tetragonal PdHgRb2Cl6 [I4/mmm, #139] was studied in r2SCAN+rVV10, where its rubidium 4p occupation number per atom equals 6.0, its mean energy of the filled rubidium 4p states measured from the valence band edge equals -10.21 eV, its mercury 5d occupation number per atom equals 9.9, its mean energy of the filled mercury 5d states measured from the valence band edge equals -6.72 eV, its palladium 4d occupation number per atom equals 8.7 and its mean energy of the filled palladium 4d states measured from the valence band edge equals -2.13 eV. Within DFT-r2SCAN, TmPtGe [Pnma] is found to have a germanium 4p occupation number per atom of 3.0 and an occupied Ge 4p band center relative to the Fermi level of -3.51 eV. Within DFT-r2SCAN, CaPt2Zn4 [P42/mnm] is found to have a platinum 5d occupation number per atom of 9.5, an occupied Pt 5d band center relative to the Fermi level of -3.27 eV, a zinc 3d occupation number per atom of 10 and an occupied Zn 3d band center relative to the Fermi level of -7.44 eV. tetragonal VSb2 (vanadium diantimonide) [I4/mcm, #140] was studied in DFT-r2SCAN, where its vanadium 3d occupation number per atom equals 4.0, its occupied V 3d band center relative to the Fermi level equals -2.00 eV, its antimony 5s occupation number per atom equals 1.7, its occupied Sb 5s band center relative to the Fermi level equals -9.73 eV, its antimony 5p occupation number per atom equals 3.4 and its occupied Sb 5p band center relative to the Fermi level equals -3.64 eV. KVO2F2 [P21/m] was studied in DFT-r2SCAN, where its potassium 3p occupation number per atom equals 6.0, its mean energy of the filled potassium 3p states measured from the valence band edge equals -10.52 eV, its vanadium 3d occupation number per atom equals 2.8, its mean energy of the filled vanadium 3d states measured from the valence band edge equals -3.42 eV, its oxygen 2p occupation number per atom equals 4.7 and its mean energy of the filled oxygen 2p states measured from the valence band edge equals -2.01 eV. NaTbSi2O6 [P-1] was studied in DFT-r2SCAN, where its terbium 5d occupation number per atom equals 1.1, its mean energy of the filled terbium 5d states measured from the valence band edge equals -2.73 eV, its silicon 3p occupation number per atom equals 0.9, its mean energy of the filled silicon 3p states measured from the valence band edge equals -4.15 eV, its oxygen 2p occupation number per atom equals 5.1 and its mean energy of the filled oxygen 2p states measured from the valence band edge equals -2.38 eV. Within DFT-r2SCAN, orthorhombic SnLa3O6 [Cmc21, #36] is found to have a lanthanum 5d occupation number per atom of 1.1, an occupied La 5d band center relative to the Fermi level of -4.66 eV, a lanthanum 4f occupation number per atom of 0.2, an occupied La 4f band center relative to the Fermi level of -3.81 eV, a tin 5s occupation number per atom of 1.1 and an occupied Sn 5s band center relative to the Fermi level of -6.63 eV. Within r2SCAN+rVV10, lorandite (TlAsS2) is found to have a thallium 6s occupation number per atom of 1.9, a mean energy of the filled thallium 6s states measured from the valence band edge of -3.98 eV, a thallium 6p occupation number per atom of 1.0, an arsenic 4s occupation number per atom of 1.7, a mean energy of the filled arsenic 4s states measured from the valence band edge of -10.39 eV and an arsenic 4p occupation number per atom of 2.7. MnRuGe4 [I4/mcm] was studied in DFT-r2SCAN, where its germanium 4p occupation number per atom equals 2.7 and its occupied Ge 4p band center relative to the Fermi level equals -4.05 eV. trigonal ordered Ba0.5Sr0.5AgAs [P-3m1, #164] was studied in r2SCAN+rVV10, where its arsenic 4p occupation number per atom equals 4.6 and its mean energy of the filled arsenic 4p states measured from the valence band edge equals -2.58 eV. Within DFT-r2SCAN, hexagonal Fe6Sc2Ge3 [P-62m, #189] is found to have a germanium 4p occupation number per atom of 3.3 and an occupied Ge 4p band center relative to the Fermi level of -3.32 eV. Within DFT-r2SCAN, cubic Pd4SrSi12 [Im-3, #204] is found to have a palladium 4d occupation number per atom of 9.2, an occupied Pd 4d band center relative to the Fermi level of -4.16 eV, a silicon 3p occupation number per atom of 2.7 and an occupied Si 3p band center relative to the Fermi level of -3.26 eV.